First-principles data

Task: estimate the DFT (r2SCAN) result for K$_{2}$NaCuF$_{6}$ (Fm$\bar{3}$m).
Answer: lowest Γ-point phonon frequency excluding acoustic modes (imaginary reported as negative) 36.44 cm⁻¹

Task: estimate the hybrid DFT (HSE06) result for GaAl$_{2}$As$_{2}$Sb (Pm).
Answer: lowest Γ-point phonon frequency excluding acoustic modes (imaginary reported as negative) 49.50 cm⁻¹

Q: What does DFT (PBEsol) give for Ir$_{2}$InGe (P4/mmm)?
A: The lowest Γ-point phonon frequency excluding acoustic modes (imaginary reported as negative) is 50.86 cm⁻¹.

Q: What does DFT (PBEsol) give for TaNb$_{2}$Mn (Immm) (in the HfNb$_{2}$Mn lattice)?
A: The lowest Γ-point phonon frequency excluding acoustic modes (imaginary reported as negative) is 131.8 cm⁻¹.

Task: estimate the DFT (PBEsol) result for BaLaHf$_{2}$O$_{5}$ (P4/mmm).
Answer: lowest Γ-point phonon frequency excluding acoustic modes (imaginary reported as negative) 72.82 cm⁻¹, ab-plane electron-phonon resistivity at 300 K 59.73 μΩ·cm, phonon-limited electrical resistivity ρ$_{c}$ at 300 K 341.1 μΩ·cm and electron mean free path at 300 K 4.699 nm

Q: What does DFT-LDA give for Sr6SiGeO2 (Imm2) (at 2 GPa)?
A: The lowest Γ-point phonon frequency excluding acoustic modes (imaginary reported as negative) is 12.25 cm⁻¹.

Q: What does DFT (PBEsol) give for Mo$_{2}$O$_{3}$ (molybdenum sesquioxide) (R$\bar{3}$c)?
A: The lowest Γ-point phonon frequency excluding acoustic modes (imaginary reported as negative) is 242.6 cm⁻¹.

Task: estimate the DFT (PBEsol) result for Sr$_{2}$PdGa$_{3}$ (Pmm2) (remark: doubtful: it relaxed to a cell whose proportions differ from the given one's by over 8%).
Answer: lowest Γ-point phonon frequency excluding acoustic modes (imaginary reported as negative) 77.79 cm⁻¹, dimensionless electron–phonon coupling λ$_{el}$-ph 0.606 and electron mean free path at 300 K 4.662 nm

Task: estimate the hybrid DFT (HSE06) result for RbMg4P2As (P4/mmm) (+3.6% uniaxial strain along [100]).
Answer: lowest Γ-point phonon frequency excluding acoustic modes (imaginary reported as negative) 15.55 cm⁻¹

Q: What does GFN1-xTB (tight binding) give for AlIn3NP3 (Cm)?
A: The lowest Γ-point phonon frequency excluding acoustic modes (imaginary reported as negative) is 44.50 cm⁻¹.

Q: What does DFT (r2SCAN) give for PtBiTe (Pmn2$_{1}$) (uniaxial [001] strain of +2.4%, laterally clamped)?
A: The lowest Γ-point phonon frequency excluding acoustic modes (imaginary reported as negative) is 53.94 cm⁻¹.

Q: What does hybrid DFT (HSE06) give for TaNb$_{2}$Au$_{6}$ (R$\bar{3}$m)?
A: The lowest Γ-point phonon frequency excluding acoustic modes (imaginary reported as negative) is 50.45 cm⁻¹.

Q: What does Stillinger-Weber (force field) give for Cd4ZnTe5 (R3m)?
A: The lowest Γ-point phonon frequency excluding acoustic modes (imaginary reported as negative) is 28.43 cm⁻¹.

Q: What does PET-OMat-S (machine-learned potential) give for CrMoPt$_{8}$ (P4/m)?
A: The lowest Γ-point phonon frequency excluding acoustic modes (imaginary reported as negative) is 80.96 cm⁻¹.

Q: What does DFT-LDA give for LaBr$_{2}$I (R$\bar{3}$m)?
A: The lowest Γ-point phonon frequency excluding acoustic modes (imaginary reported as negative) is 38.24 cm⁻¹.

Task: estimate the EAM (force field) result for D019 WCo3 (P63/mmc) (-1% biaxial strain in the (0001) plane).
Answer: lowest Γ-point phonon frequency excluding acoustic modes (imaginary reported as negative) -88.35 cm⁻¹

Task: estimate the DFT (r2SCAN) result for wurtzite magnesium telluride ((0001) in-plane biaxial strain of -1.5%).
Answer: lowest Γ-point phonon frequency excluding acoustic modes (imaginary reported as negative) 40.02 cm⁻¹, isotropic average of the lattice thermal conductivity tensor at 300 K 14.33 W/(m·K), phonon thermal conductivity κ$_{ph}$ in the plane normal to c at 300 K 13.37 W/(m·K), c-axis component of the lattice thermal conductivity tensor at 300 K 16.24 W/(m·K) and mean κ$_{lat}$ of the monoisotopic crystal at T = 300 K 15.02 W/(m·K)

Q: What does PET-MAD-S 1.6+D3(BJ) (machine-learned potential) give for FrBrCl (C2/m)?
A: The lowest Γ-point phonon frequency excluding acoustic modes (imaginary reported as negative) is 27.40 cm⁻¹.

Task: estimate the DFT (r2SCAN) result for CsKGe2F6 (Pm).
Answer: lowest Γ-point phonon frequency excluding acoustic modes (imaginary reported as negative) 41.12 cm⁻¹

Task: estimate the DFT (PBEsol) result for NaAcTe$_{2}$ (P6$_{3}$/mmc).
Answer: lowest Γ-point phonon frequency excluding acoustic modes (imaginary reported as negative) 11.79 cm⁻¹, orientationally averaged electronic relative permittivity ε$_{r}$,∞ 6.815, directionally averaged long-wavelength refractive index 2.611 and optical birefringence (extraordinary minus ordinary) -0.143

Q: What does rVV10 give for Ga2SnGeSe2 (R3m)?
A: The lowest Γ-point phonon frequency excluding acoustic modes (imaginary reported as negative) is 40.07 cm⁻¹.

Q: What does DFT (r2SCAN) give for Y$_{3}$InO (Pm$\bar{3}$m)?
A: The lowest Γ-point phonon frequency excluding acoustic modes (imaginary reported as negative) is 113.5 cm⁻¹.

Q: What does DFT (r2SCAN) give for Fe$_{3}$Al$_{2}$Pb (P$\bar{6}$m2)?
A: The lowest Γ-point phonon frequency excluding acoustic modes (imaginary reported as negative) is 104.6 cm⁻¹.

Task: estimate the DFT (PBEsol) result for Hf$_{2}$TiSb (P4/mmm).
Answer: lowest Γ-point phonon frequency excluding acoustic modes (imaginary reported as negative) 106.2 cm⁻¹

Q: What does DFT (PBEsol) give for TiRh$_{5}$ (Cmmm) (under 10 GPa pressure)?
A: The lowest Γ-point phonon frequency excluding acoustic modes (imaginary reported as negative) is 155.5 cm⁻¹.

Task: estimate the MACE-MPA-0 (machine-learned potential) result for Ag$_{3}$AsS$_{2}$Te$_{2}$ (C2).
Answer: lowest Γ-point phonon frequency excluding acoustic modes (imaginary reported as negative) 27.23 cm⁻¹

Q: What does DFT (PBEsol) give for fluorite cadmium(II) fluoride?
A: The lowest Γ-point phonon frequency excluding acoustic modes (imaginary reported as negative) is 218.0 cm⁻¹.

Q: What does EAM (force field) give for ZrGa2-type TiAl$_{2}$?
A: The lowest Γ-point phonon frequency excluding acoustic modes (imaginary reported as negative) is 128.2 cm⁻¹.

Q: What does PET-MAD-S 1.6 (machine-learned potential) give for CsSbTe$_{2}$ (R3m)?
A: The lowest Γ-point phonon frequency excluding acoustic modes (imaginary reported as negative) is 37.33 cm⁻¹.

Q: What does DFT (r2SCAN) give for ScPtRhIn (F-43m)?
A: The lowest Γ-point phonon frequency excluding acoustic modes (imaginary reported as negative) is 104.4 cm⁻¹.

Q: What does hybrid DFT (HSE06) give for Ta$_{5}$W (P$\bar{3}$m1) (under 4 GPa pressure)?
A: The lowest Γ-point phonon frequency excluding acoustic modes (imaginary reported as negative) is 109.5 cm⁻¹.

Task: estimate the vdW-DF2 result for Al$_{2}$PSb (R3m).
Answer: lowest Γ-point phonon frequency excluding acoustic modes (imaginary reported as negative) 46.49 cm⁻¹